Chevrel-phase Mo$_3$Te$_4$, molybdenum-site titanium (TiMo), 1-in-12 replacement by HSE06 hybrid DFT (remark: doubtful: it includes the strain energy of another functional's geometry) => substitution energy -0.79 eV
MgZnSn$_2$As$_4$ in I$\bar{4}$, tin-site lead (PbSn) (site 1 of 2), 1-in-10 replacement by r2SCAN meta-GGA => substitution energy 0.59 eV
strontium hafnate in Cmcm, strontium-site silver (AgSr) (4-fold site), 1-in-8 replacement by HSE06 hybrid DFT => substitution energy 7.60 eV
AgInSe2O8 in C2/m, F substituting for O (site 2 of 3), 1 in 32 by r2SCAN+D3(BJ) (remark: doubtful: it includes the strain energy of another functional's geometry) => substitution energy -0.73 eV
rock-salt indium nitride, indium-site mercury (HgIn), 1-in-16 replacement by HSE06 hybrid DFT (remark: doubtful: it includes the strain energy of another functional's geometry) => substitution energy 3.64 eV
TiSnSe$_4$ in P$\bar{1}$, tin-site hafnium (HfSn), 1-in-4 replacement by r2SCAN+D3(BJ)-ATM (remark: doubtful: it includes the strain energy of another functional's geometry) => substitution energy -3.48 eV
In2Al4N3P3 in P1, Zn substituting for In (site 1 of 2), 1 in 4 by DFT (PBEsol) => substitution energy -1.38 eV
Zn$_4$As$_2$Se in Cmcm, arsenic-site germanium (GeAs) (6-fold site), 1-in-8 replacement by TM (remark: doubtful: it includes the strain energy of another functional's geometry) => substitution energy 1.18 eV